DFT results

crystal; symmetry; theory; mean atomic volume [Å³/atom]
SnH3Br; Pmn21; PET-MAD-S 1.6+D3(BJ) (machine-learned potential); 20.3